Calculated properties

crystal  case  theory  remark  transition-state energy (relative to the separated reactants) [eV]  activation barrier (from the adsorbed state) [eV]
hydroxylated m-HfO2(-111) (2.3 terminal OH/nm², 2.3 bridging OH/nm²)  reaction O-[C3H9Si]* + MoO2Cl2 → O-MoOCl2(O[C3H9Si])* at a full inhibitor layer of (dimethylamino)trimethylsilane (bound by SiMe3(NMe2) + H* → SiC3H9* + C2H7N; 3.1 per nm²), less one molecule per cell,, 1.31 nm² cell  rev-vdW-DF2//r2SCAN+rVV10  not checked against measurements; a higher saddle may lie on the way; the reference layer relaxed to a lower form  -0.88  0.69